First-principles data

Q: What does DFT (r2SCAN) give for SnCaLi (P-6m2, hexagonal)?
A: The density ρ is 3.67 g/cm³, the signed distance to the hull of all other phases (positive above) is -2 meV/atom, the cohesive energy is 2.95 eV per atom and the N(E_F) is 0.34 per eV per atom.

Q: What does r2SCAN, harmonic give for BiSc3B4O12 (R32, rhombohedral)?
A: The frequency of the lowest-lying optic mode at the Brillouin-zone centre (r²SCAN, imaginary taken as negative) is -63 1/cm, the r2SCAN maximum zone-center phonon frequency without the nonanalytic correction is 1271 1/cm, the lowest cell-doubling phonon frequency (r2SCAN, negative if imaginary) is 48 1/cm, the r2SCAN most negative phonon frequency (0 if no imaginary modes) is -63 1/cm and the maximum phonon frequency (r2SCAN) is 1402 1/cm.

Task: estimate the DFT (r2SCAN) result for DyMoO4Br (P-1).
Answer: formation energy per atom -2.65 eV per atom

Q: What does r2SCANh give for PaYTe4 (R-3m, rhombohedral)?
A: The electronic dielectric constant is 12.81, the frequency of the softest optical mode at the Brillouin-zone center is 49 1/cm and the highest phonon frequency at Γ with the non-analytical term correction is 162 1/cm.

Q: What does DFT (r2SCAN) give for Cs3Tl(SO4)2 (P-3m1)?
A: The density ρ is 4.72 g/cm³, the signed distance to the hull of all other phases (positive above) is 20 meV/atom and the cohesive energy is 4.17 eV per atom.

Q: What does DFT (r2SCAN) give for the Cu3Li2 (105) surface (I4/mmm, tetragonal)?
A: The surface energy γ is 1.05 J/m2.

Q: What does DFT (PBEsol) give for HfRuGa (P-62m)?
A: The modulus of rigidity is 101 GPa and the Young modulus is 259 GPa.

Task: estimate the r2SCAN+rVV10 result for the (011) surface of TlSn2Te3 (Immm).
Answer: surface energy γ 0.35 J/m2

Q: What does r2SCAN+rVV10 give for In4As3P (P-43m)?
A: The formation energy per atom is -0.35 eV per atom.

Q: What does r2SCAN's bands fitted to HSE06's (with spin-orbit coupling) give for AlBa3P3 (Cmce, orthorhombic)?
A: The HSE06 band gap of the underlying bands, including spin–orbit coupling is 1.34 eV.

Q: What does DFT (r2SCAN) give for the GaNi2 (11-21) surface (P6_3/mmc, hexagonal) (spin polarization neglected)?
A: The surface energy γ is 2.03 J/m2.

Task: estimate the vdW-DF-cx result for ZnLi3F6 (R3, rhombohedral) (remark: the magnetic order is undecided).
Answer: maximum local magnetic moment 0.24 μ_B, spontaneous magnetization 0.12 T, Fermi-level spin polarization magnitude 100 % and FM stabilisation energy against the most favourable competing order 18 meV per magnetic atom